| Crystal | Space group | System | Method | Remark | Result |
|---|---|---|---|---|---|
| Rh | Fm-3m | randomly placed As atoms on Rh sites, 12.0 per 100 lattice sites | PBEsol | - | typical distance from As to the nearest As 3.10 Å; typical distance from As to the nearest Rh 2.51 Å; typical distance from Rh to the nearest Rh 2.64 Å |
| Ta adatom on free-standing O-doped 1H-MoTe$_2$ monolayer (one upper-face Te replaced by O) | - | at its deepest site | r2SCAN+rVV10 | - | height above the sheet's mid-plane 0.02 Å; Bader charge of Ta 1.44 e; Hirshfeld moment of Ta 0.12 μB; net spin moment 1 μB; shortest Ta-O distance 2.01 Å; shortest Ta-Mo distance 2.60 Å |
| InAlP$_2$ | P$\bar{4}$m2, no. 115 | Ta in an interstitial position (Ta$_\text{i}$) | HSE06 | a lower state may be missing; spin-orbit coupling matters here, and is left out; less sure for a partly filled d or f shell; this method missed its lab check | transition level above valence band (+2/+1) 1.15 eV; transition level below conduction band (+2/+1) 1.12 eV; transition level above valence band (+1/0) 1.74 eV; transition level below conduction band (+1/0) 0.52 eV |
| amorphous In-Ga oxide (In:Ga = 1:5) | - | O atom (of a hydroxyl; neighbours Ga at 1.96 Å (which has 5 O), In at 2.13 Å (6 O); H at 0.989 Å; 0.99 Å from the defect) at interstitial H (charge +1; as a hydroxyl; nearest metals Ga at 2.5 Å, Ga at 2.6 Å, In at 2.7 Å, Ga at 3.2 Å and Ga at 3.4 Å) | LAK on r2SCAN geometries | such values missed their lab check; a learned potential made the glass; includes a lasting rearrangement of the glass | quadrupole coupling C_Q of ¹⁷O 6.71 MHz; field-gradient asymmetry η 0.73 |
| the aqueous oxidation of the Si-Si bond of SiF3-SiH3 (a cluster model of silicon) by H2SO5 | - | 3 further explicit waters, etchant at 1 mol/L, its parts already together, multistep oxidation | ωB97M-V/SMD//B3LYP-D4 | this method missed its lab check | Gibbs energy of the reactant complex relative to the separated reactants (25 °C) 27.2 kJ/mol; Gibbs energy of the intermediate relative to the separated reactants (adduct, 25 °C) 61.2 kJ/mol; Gibbs energy of the second transition state relative to the separated reactants (Si-O forms, Si-Si breaks, O-O breaks and H transfer, 25 °C) 73.1 kJ/mol; Gibbs energy of the product complex relative to the separated reactants (25 °C) -516.4 kJ/mol |
| IrO$_2$ | P4$_2$/mnm, no. 136 | N diffusing interstitially, at rest N takes a site of O and pushes that atom out, under 1 bar each of NH3 and H2, as if the solution stayed dilute and no compound formed | RPBE + harmonic transition-state theory on rescaled r2SCAN geometries and vibrations | not checked against measurements | log10 of the permeability in atoms/(m s) (100 °C) -70.5; log10 of the permeability in atoms/(m s) (400 °C) -28.3; log10 of the permeability in atoms/(m s) (800 °C) -8.6 |
| 4H polytype of SiC (P6₃mc) with manganese substituted for 6.25% of its carbon atoms (3.0×10²¹ dopants per cm³) | - | periodic array of neutral dopants, site beside 4 Si (hexagonal), at the undoped r2SCAN lattice, site symmetry m, no spin-orbit coupling | LAK on r2SCAN geometries | not checked against measurements; another form is close in energy, and other methods may prefer it | calculated mean energy of the lowest majority-spin impurity band in the gap (above the valence band edge) 0.49 eV; calculated bottom of the lowest majority-spin impurity band in the gap (above the valence band edge) 0.18 eV; calculated top of the lowest majority-spin impurity band in the gap (above the valence band edge) 0.80 eV; filling of the lowest majority-spin impurity band in the gap 100 %; share on Mn of the lowest majority-spin impurity band in the gap 67 %; share on Mn's neighbors of the lowest majority-spin impurity band in the gap 11 % |
| the gas-phase reaction Mn(CO)5 → Mn(CO)4 + CO | - | - | CCSD(T)//PBE0-D3(BJ) | a ground state's spin is unsure; a large T1 diagnostic; the program warned about an electronic state | bond dissociation enthalpy at 298 K -519.8 kJ/mol |